ωB97X-D3(BJ) gives the transition state of the gas-phase ligand exchange MoCl4 + Si2H6 → MoHCl3 + SiH3SiH2Cl (triplet path) a Si-Cl distance (forming bond) of 2.50 Å and a Si-Cl Mayer bond order (forming bond) of 0.45. ωB97X-D3(BJ) predicts that SiCl$_4$ + AlH(CH$_3$)$_2$ → SiHCl$_3$ + Al(CH$_3$)$_2$Cl (gas-phase ligand exchange) has a Si-Cl distance (reacting bond in the first reactant) of 2.02 Å, a Si-Cl Mayer bond order (reacting bond in the first reactant) of 1.25, a Hirshfeld charge on the Si in the first reactant of 0.34 e, a Al-H distance (reacting bond in the second reactant) of 1.59 Å, a Al-H Mayer bond order (reacting bond in the second reactant) of 0.94 and a Hirshfeld charge on the Al in the second reactant of 0.55 e. ωB97X-D3(BJ) gives the transition state of the gas-phase reaction HfCpCl3 + Si(OH)(OSiH3)3 → HfCp(OH)Cl2 + SiCl(OSiH3)3 (singlet path; second reactant: a molecular model of a lone silanol; surface modeled: silica) (remark: another of the model's groups binds in the highest saddle, which may lie too low) a Si-Cl distance (forming bond) of 2.16 Å and a Si-Cl Mayer bond order (forming bond) of 0.85. ωB97X-D3(BJ) gives an intermediate local minimum on the gas-phase silylation path from IrCl(CO)$_3$ + Si$_2$H$_6$ to Ir(SiH$_3$)(CO)$_3$ + SiH$_3$Cl (singlet, whose only reacting bonds are the old Ir-Cl and the new Ir-Si, off the path) a Si-Cl distance (bond that the reaction forms) of 3.26 Å and a Si-Cl Mayer bond order (bond that the reaction forms) of 0.06. ωB97X-D3(BJ) gives the gas-phase reaction RuO4 + SiCl(OSiH3)3 → RuO3(OSi(OSiH3)3)Cl (second reactant: a molecular model of a chloride; surface modeled: silica) (remark: a species has a lower, rearranged form) a Si-Cl distance (broken bond, in the product) of 5.42 Å, a Si-Cl Mayer bond order (broken bond, in the product) of 0.00, a Ru-Cl distance (new bond in the product) of 2.37 Å, a Ru-Cl Mayer bond order (new bond in the product) of 0.97, a Si-O distance (new bond in the product) of 1.64 Å and a Si-O Mayer bond order (new bond in the product) of 1.05. PBE0-D3(BJ) gives gaseous SiCl(OMe)3 a Si-Cl distance (centre to ligand) of 2.063 Å, a Si-O distance (centre to ligand) of 1.613 Å, an intrinsic atomic orbital charge on the central Si of 1.68 e and a Bader charge on the central Si of 3.21 e. ωB97X-D3(BJ) gives gaseous SiCl(OH)3 (name: chlorotrihydroxysilane) a Si-Cl distance of 2.058 Å, a Si-O distance (center to ligand) of 1.624 Å, a Cl-Si-O angle of 109 degrees and a O-Si-O angle of 110 degrees. ωB97X-D3(BJ) predicts that the transition state of the gas-phase reaction MoOCl4 + cyclo[OSiH2OSiH2] → MoO(OSiH2OSiH2Cl)Cl3 (singlet path; second reactant: a molecular model of a siloxane ring of two Si; surface modeled: silica) has a Si-Cl distance (forming bond) of 2.29 Å and a Si-Cl Mayer bond order (forming bond) of 0.71. ωB97X-D3(BJ) gives the transition state of the gas-phase oxidative addition RhCl(PF3) + SiH2Cl2 → Rh(SiH2Cl)Cl2(PF3) (triplet path) a Si-Cl distance (breaking bond) of 2.30 Å, a Si-Cl Mayer bond order (breaking bond) of 0.66, a Rh-Si distance (forming bond) of 2.51 Å, a Rh-Si Mayer bond order (forming bond) of 0.52, a Rh-Cl distance (forming bond) of 2.36 Å and a Rh-Cl Mayer bond order (forming bond) of 0.63. B3LYP-D4/C-PCM predicts that the first transition state in the aqueous cleavage of the Si-Cl bond of Si(SiH3)3-Cl (a cluster model of silicon after a halogen's etch) by H3PO4 (3 further explicit waters, etchant at 1 mol/L, associative path; at this point: Si-O forms) has a Si-Cl distance (bond to the leaving group) of 2.304 Å, a magnitude of the imaginary frequency of 60 cm-1, a Si-O distance (forming bond) of 2.208 Å and an angle between the forming bond and the bond to the leaving group of 178 degrees. B3LYP-D4/C-PCM gives the first transition state in the aqueous cleavage of the Si-Cl bond of SiCl2(OH)-Cl by HF (3 further explicit waters, etchant at 1 mol/L, associative path; at this point: Si-F forms and 2 H transfers) a Si-Cl distance (bond to the leaving group) of 2.073 Å, a magnitude of the imaginary frequency of 287 cm-1, a Si-F distance (forming bond) of 2.275 Å and an angle between the forming bond and the bond to the leaving group of 82 degrees. ωB97X-D3(BJ) predicts that the transition state for the gas-phase protolysis reaction SiHCl$_3$ + HI → SiHCl$_2$I + HCl (S = 0 pathway) has a Si-Cl distance (breaking bond) of 2.34 Å, a Si-Cl Mayer bond order (breaking bond) of 0.66, a H-I distance (breaking bond) of 2.08 Å, a H-I Mayer bond order (breaking bond) of 0.30, a Si-I distance (forming bond) of 2.74 Å and a Si-I Mayer bond order (forming bond) of 0.72.